Calculated properties

Zn₂Ga₂O₅ in Imm2, orthorhombic, temperature: 300 by r²SCAN → max. principal κ_L (300 K, BTE, r2SCAN) 30.44 W/mK, lattice contribution to the thermal conductivity at 300 K (directional average, single isotope per element, r2SCAN + BTE) 17.27 W/mK, four-phonon scattering fraction for heat-carrying modes at 300 K from the Boltzmann transport equation with r2SCAN 11.5 %, phonon mean free path at 50% cumulative lattice thermal conductivity at 300 K (BTE, r2SCAN) 66.2 nm, r2SCAN phonon thermal conductivity in the a direction at 300 K from Boltzmann transport theory 30.44 W/mK, κ_ph(300 K) parallel to b from the Peierls–Boltzmann equation at the r²SCAN level 8.21 W/mK
ordered Cs₀.₂₅Na₀.₇₅GaSb₄ in Pm, monoclinic, temperature: 300 by r2SCAN+rVV10 → max. principal κ_L (300 K, BTE, r2SCAN) 0.99 W/mK, lattice contribution to the thermal conductivity at 300 K (directional average, single isotope per element, r2SCAN + BTE) 0.52 W/mK, four-phonon scattering fraction for heat-carrying modes at 300 K from the Boltzmann transport equation with r2SCAN 26.6 %, phonon mean free path at 50% cumulative lattice thermal conductivity at 300 K (BTE, r2SCAN) 6.9 nm, r2SCAN phonon thermal conductivity in the a direction at 300 K from Boltzmann transport theory 0.28 W/mK, κ_ph(300 K) parallel to b from the Peierls–Boltzmann equation at the r²SCAN level 0.99 W/mK
CoBO3 in P-31c by r²SCAN → max. principal κ_L (300 K, BTE, r2SCAN) 54.42 W/mK
LiBe2GaSe4 in I-4, temperature: 300 by r2SCAN+rVV10 → max. principal κ_L (300 K, BTE, r2SCAN) 19.82 W/mK, lattice contribution to the thermal conductivity at 300 K (directional average, single isotope per element, r2SCAN + BTE) 20.65 W/mK, four-phonon scattering fraction for heat-carrying modes at 300 K from the Boltzmann transport equation with r2SCAN 6.2 %, phonon mean free path at 50% cumulative lattice thermal conductivity at 300 K (BTE, r2SCAN) 142.6 nm, r2SCAN phonon thermal conductivity in the a direction at 300 K from Boltzmann transport theory 19.82 W/mK, κ_ph(300 K) parallel to b from the Peierls–Boltzmann equation at the r²SCAN level 19.82 W/mK
lutetium scandate (LuScO₃) in P6₃cm, hexagonal by r²SCAN → max. principal κ_L (300 K, BTE, r2SCAN) 9.50 W/mK, r2SCAN gain in phonon thermal conductivity at 300 K with all elements monoisotopic 0.5 %
Al₂SiO₅ in I4₁/amd, tetragonal, temperature: 300 by r²SCAN → max. principal κ_L (300 K, BTE, r2SCAN) 24.20 W/mK, lattice contribution to the thermal conductivity at 300 K (directional average, single isotope per element, r2SCAN + BTE) 19.39 W/mK, four-phonon scattering fraction for heat-carrying modes at 300 K from the Boltzmann transport equation with r2SCAN 6.7 %, phonon mean free path at 50% cumulative lattice thermal conductivity at 300 K (BTE, r2SCAN) 29.9 nm, r2SCAN phonon thermal conductivity in the a direction at 300 K from Boltzmann transport theory 24.20 W/mK, κ_ph(300 K) parallel to b from the Peierls–Boltzmann equation at the r²SCAN level 24.20 W/mK [observed: Al2SiO5 (sillimanite, Pnma): thermal conductivity = 9.1 W/(m K) (293 K)]
Sc₆MoO₁₂ in R3̄, rhombohedral by r²SCAN → max. principal κ_L (300 K, BTE, r2SCAN) 5.77 W/mK
ordered Sn₀.₁₂₅Ge₀.₈₇₅Te in R3m, rhombohedral by r2SCAN+rVV10 → max. principal κ_L (300 K, BTE, r2SCAN) 2.62 W/mK